Simulation summary

cubic RhCuAl₂ in Fm3̄m
functional: GGA-PBE
elastic tensor component C44: 95.41 GPa
VRH Poisson's ratio: 0.356

tetragonal Ti₂Ag in I4/mmm, at 4.5 GPa
functional: PET-OMat-S (machine-learned potential)
mean atomic volume: 17 Å^3/atom

PbPSe₃, isolated sheet
functional: r²SCAN
E_vac − E_CBM: 4.0 eV

La2RuAlO6 in I4/m, -2.4% uniaxial strain along [001]
functional: MACE-MPA-0 (machine-learned potential)
E_strain: 5.020 meV per atom
uniaxial stress (+ tensile, − compressive): -5.799 GPa